Simulation summary

At the r2SCAN ΔSCF on r2SCAN+rVV10 geometries level, a surface Zn atom (bonded to 3 O and F; 2.6 Å below the surface's top heavy atom; one of 4 alike) of fluorinated wurtzite ZnO(10-10), with 11.9 F per nm² (remark: its lab check passed, but had no case like this; the surface is metastable, as it has a lower form) shows a XPS chemical shift of Zn 2p3/2 from the substrate component of 0.04 eV, an initial-state contribution to the substrate-referenced zinc 2p3/2 binding-energy shift of -0.24 eV and a final-state (screening) contribution to the Zn 2p3/2 binding energy shift from the substrate line of 0.28 eV.

At the r2SCAN ΔSCF on r2SCAN+rVV10 geometries level, a surface Zn atom (bonded to 3 O; 1.9 Å below the surface's top heavy atom; one of 2 alike) of bare amorphous InGaZnO4 substrate (remark: its lab check passed, but had no case like this; one small patch, and a learned potential made the glass) shows a XPS chemical shift of Zn 2p3/2 from the substrate component of 0.98 eV, an initial-state contribution to the substrate-referenced zinc 2p3/2 binding-energy shift of 0.88 eV and a final-state (screening) contribution to the Zn 2p3/2 binding energy shift from the substrate line of 0.10 eV.

At the r2SCAN ΔSCF on r2SCAN+rVV10 geometries level, a Zn atom (in CH3Zn; bonded to C, and to Co of the surface) of reacted ZnMe2 (split into CH3Zn (on Co) and CH3 (on Si)) on bare CoSi2(111), ending in a Si-Co-Si trilayer (coverage 0.91 per nm²) (remark: not checked against measurements; other products may be lower) shows a core-level Zn 2p3/2 binding-energy shift (relative to Zn bonded to 2 C in gaseous ZnMe2, after adding the adsorbate-free surface's work function) of -2.19 eV, an initial-state part of the Zn 2p3/2 shift (relative to Zn bonded to 2 C in gaseous ZnMe2, after adding the adsorbate-free surface's work function) of 0.79 eV and a final-state (screening) part of the Zn 2p3/2 shift (relative to Zn bonded to 2 C in gaseous ZnMe2, after adding the adsorbate-free surface's work function) of -2.98 eV.

According to r2SCAN ΔSCF on r2SCAN+rVV10 geometries, a Zn atom (bonded to 2 C, and to 2 Si and Ni of the surface) of intact adsorbed ZnMe2 on bare NiSi(010), in the setting Pnma, whose b is the shortest axis (coverage 0.89 per nm²) (remark: not checked against measurements; the thin slab distorts; the surface is metastable, as it has a lower form; at best metastable, as a reacted form is lower) has a core-level Zn 2p3/2 binding-energy shift (relative to Zn bonded to 2 C in gaseous ZnMe2, after adding the adsorbate-free surface's work function) of -2.87 eV, an initial-state part of the Zn 2p3/2 shift (relative to Zn bonded to 2 C in gaseous ZnMe2, after adding the adsorbate-free surface's work function) of 0.84 eV and a final-state (screening) part of the Zn 2p3/2 shift (relative to Zn bonded to 2 C in gaseous ZnMe2, after adding the adsorbate-free surface's work function) of -3.71 eV.

According to RPBE ΔSCF on r2SCAN+rVV10 geometries, a Zn atom (in CH3Zn; bonded to C, and to 2 Ru of the surface) of reacted ZnMe2 (split into CH3Zn (on Ru) and CH3 (on Al and Ru)) on clean RuAl(110) (at a coverage of 1.00/nm²) (remark: not checked against measurements; other products may be lower) has a core-level Zn 2p3/2 binding-energy shift (relative to Zn bonded to 2 C in gaseous ZnMe2, after adding the adsorbate-free surface's work function) of -3.09 eV.

At the r2SCAN ΔSCF on r2SCAN+rVV10 geometries level, a Zn atom (in CH3Zn; bonded to C, and to Si of the surface) of reacted ZnMe2 (split into CH3Zn (on Si) and CH3 (on Si)) on bare (100)-oriented silicon surface with asymmetric dimers in a primitive (2×2) pattern (at a coverage of 0.85/nm²) (remark: not checked against measurements; other products may be lower) shows a core-level Zn 2p3/2 binding-energy shift (relative to Zn bonded to 2 C in gaseous ZnMe2) of -1.32 eV, an initial-state part of the Zn 2p3/2 shift (relative to Zn bonded to 2 C in gaseous ZnMe2) of 0.90 eV and a final-state (screening) part of the Zn 2p3/2 shift (relative to Zn bonded to 2 C in gaseous ZnMe2) of -2.22 eV.

According to HSE06 ΔSCF on r2SCAN+rVV10 geometries, a Zn atom (bonded to 2 C, and to O of the surface) of intact adsorbed ZnMe2 on hydroxylated α-Al2O3(0001) surface with 15.3 bridging OH groups per nm² (at a coverage of 0.73/nm²) (remark: not checked against measurements) has a core-level Zn 2p3/2 binding-energy shift (relative to Zn bonded to 2 C in gaseous ZnMe2) of -2.45 eV.

At the PBEsol ΔSCF on r2SCAN+rVV10 geometries level, a Zn atom (in C2H5Zn; bonded to C, and to 3 Ru of the surface) of the adsorbed product of the step ZnEt2 → ZnEt* + Et* on Ru(0001) with a quarter monolayer of atomic oxygen adsorbed at hcp hollows in a (2×2) arrangement (at a coverage of 0.99/nm²) (remark: not checked against measurements; the product may have lower forms) shows a core-level Zn 2p3/2 binding-energy shift (relative to Zn bonded to 2 C in gaseous ZnEt2, after adding the adsorbate-free surface's work function) of -2.00 eV.